VN in P-6m2, dissolved Nb, rich limits set by the pure elements or spontaneous vacancies, ignoring other compounds / RPBE on r²SCAN geometries (remark: the same calculation in r2SCAN missed its lab check) / equilibrium activation energy of diffusion by V vacancies, from its most stable site (V-rich) 6.31 eV / equilibrium activation energy of diffusion by V vacancies, from its most stable site (N-rich) 4.36 eV
c-In2O3, Mg_In, 6-fold O-coordinated In site, mean distance 2.19 Å, total magnetic moment 1 μB for q = 0 and 0 μB for q = -1, metastable configuration for q = -1 / DFT-r2SCAN (remark: the same atoms are lower as another defect; this method missed its lab check) / transition level above valence band (0/-1) 0.28 eV / transition level below conduction band (0/-1) 1.39 eV
amorphous Si2N2O with surface densities of 1.7 NH2, 3.4 OH and 3.4 NH per nm², F atom (bonded to C; one of 6 alike) of intact adsorbed hexafluoroacetylacetone (enol), at a coverage of 0.85/nm² / PBEsol ΔSCF on r²SCAN+rVV10 geometries (remark: not checked against measurements; one small patch, and a learned potential made the glass; the surface is metastable, as it has a lower form; at best metastable, as a reacted form is lower) / core-level F 1s binding-energy shift (relative to F bonded to C in gaseous Hhfac, a mean over 6 such atoms) -1.31 eV
HfO2:Ho (Pca2₁, 12.5% cation-site substitution, 3.12% of O sites vacant for charge balance), zero stress, one Hf28Ho4O62 special quasirandom structure (SQS) / r²SCAN+rVV10 (remark: not checked against measurements) / mean optical permittivity 4.61